Calculated properties

alpha-Ga2O3 (R-3c), interstitial Fe, charge +2, 4 unpaired electrons, no free-carrier scattering, 1e20 defects/cm³, 300 K, relaxation-time approximation by HSE06 (partly with r²SCAN force constants) + T-matrix and Boltzmann transport (remark: the same calculation in r2SCAN missed its lab check on dopants that give free carriers; the defect's scattering is probably a little low; leaves out scattering by the defect's spin or reorientation) -> 50% accumulation frequency of the lattice thermal conductivity 2.3 THz, cutoff phonon mean free path for 50% accumulation of κ_lat 51 nm
4H-SiC, Co atom occupying a Si lattice site (Co(Si)), 4H polytype, hexagonal Si site, charge state -2, 3 unpaired electrons, free-carrier scattering neglected, defect concentration 1×10²⁰ cm⁻³, T = 300 K, RTA by HSE06 (partly with r²SCAN force constants) + T-matrix and Boltzmann transport (remark: the same calculation in r2SCAN missed its lab check on dopants that give free carriers; the defect's scattering is probably a little low; leaves out scattering by the defect's spin or reorientation; from a small supercell, whose images affect the defect strongly) -> 50% accumulation frequency of the lattice thermal conductivity 2.6 THz, cutoff phonon mean free path for 50% accumulation of κ_lat 1700 nm
BN (F-43m, no. 216), F atom occupying a N lattice site (F(N)), q = +1, S = 1/2, n_def = 1 × 10²⁰ cm⁻³, T = 300 K, RTA solution, no scattering by free electrons or holes by HSE06 (partly with r²SCAN force constants) + T-matrix and Boltzmann transport (remark: the same calculation in r2SCAN missed its lab check on dopants that give free carriers; the defect's scattering is probably a little low; leaves out scattering by the defect's spin or reorientation; from a small supercell, whose images affect the defect strongly; rough, as an atom is too loosely held to be harmonic; rough, as its distortion may be an artifact of one k-point) -> 50% accumulation frequency of the lattice thermal conductivity 11 THz, cutoff phonon mean free path for 50% accumulation of κ_lat 110 nm
monoclinic HfO2 (P21/c), Na on Hf's site, charge -3, no free-carrier scattering, 1e20 defects/cm³, 300 K, relaxation-time approximation by r²SCAN + T-matrix and Boltzmann transport (remark: this method missed its lab check on dopants that give free carriers; the defect's scattering is probably a little low; the host's anharmonic force constants fit less well than usual) -> 50% accumulation frequency of the lattice thermal conductivity 2.1 THz, cutoff phonon mean free path for 50% accumulation of κ_lat 38 nm
zinc-blende GaAs (F-43m, no. 216), Y atom occupying a Ga lattice site (Y(Ga)), charge state 0, defect concentration 1×10²⁰ cm⁻³, T = 300 K, within the RTA by r²SCAN + T-matrix and Boltzmann transport (remark: this method missed its lab check) -> 50% accumulation frequency of the lattice thermal conductivity 2.2 THz, cutoff phonon mean free path for 50% accumulation of κ_lat 89 nm
rock-salt MgO, In atom occupying a Mg lattice site (In(Mg)), charge state +1, free-carrier scattering neglected, defect concentration 1 × 10²⁰ cm⁻³, T = 300 K, RTA by PBEsol (partly with r²SCAN force constants) + T-matrix and Boltzmann transport (remark: the same calculation in r2SCAN missed its lab check on dopants that give free carriers; the defect's scattering is probably a little low) -> 50% accumulation frequency of the lattice thermal conductivity 6.7 THz, cutoff phonon mean free path for 50% accumulation of κ_lat 22 nm
cubic diamond (C), substitutional Y dopant (Y(C)), neutral charge state, 1 unpaired electron, defect concentration 1 × 10²⁰ cm⁻³, T = 300 K, RTA by HSE06 (partly with r²SCAN force constants) + T-matrix and Boltzmann transport (remark: the same calculation in r2SCAN missed its lab check; leaves out scattering by the defect's spin or reorientation; from a small supercell, whose images affect the defect strongly; rough, as an atom is too loosely held to be harmonic) -> 50% accumulation frequency of the lattice thermal conductivity 11 THz, cutoff phonon mean free path for 50% accumulation of κ_lat 130 nm
3C-GaP, O interstitial (O(i)), charge state 0, defect concentration 1×10²⁰ cm⁻³, T = 300 K, within the RTA by PBEsol (partly with r²SCAN force constants) + T-matrix and Boltzmann transport (remark: the same calculation in r2SCAN missed its lab check; rough, as an atom is too loosely held to be harmonic) -> 50% accumulation frequency of the lattice thermal conductivity 1.6 THz, cutoff phonon mean free path for 50% accumulation of κ_lat 570 nm